crystal; symmetry; case; functional; result; measured
Hf3Zr2C4N; R3m; same cell size and shape as Hf3V2C4N; DFT (r2SCAN); density of states within about 0.2 eV of the Fermi level 0.139 states/eV per atom; -
ZrNi6Zn; P-6m2; -; hybrid DFT (HSE06); "density of states within about 0.2 eV of the Fermi level 0.250 states/eV per atom; spin polarisation near the Fermi level -1.28 %; largest spin moment on one atom 0.390 μB"; -
TiVGe2; Pmm2; -1.5% biaxial strain in the (100) plane; DFT-PBEsol; "density of states within about 0.2 eV of the Fermi level 0.667 states/eV per atom; mean Fermi velocity 3.743 10⁵ m/s; energy relative to the unstrained cell 4.797 meV/atom; mean in-plane stress, positive in tension -2.828 GPa"; -
CoPd; P4/nmm; -; DFT (LDA); "density of states within about 0.2 eV of the Fermi level 0.973 states/eV per atom; mean Fermi velocity 3.636 10⁵ m/s; spin polarisation near the Fermi level -52.81 %; largest spin moment on one atom 1.790 μB; orbital moment of the most magnetic element 0.078 μB"; CoPd (phase not stated): ordered moment = 2 μB (for Co, neutron diffraction)